Formula & Space group & Functional & net non-4f spin moment including spin–orbit interaction [μB per formula unit] \\
\hline
ZrErSb & #139 & r2SCAN & 0.09 \\
Tl3Pr5 & #140 & r2SCAN & 0.29 \\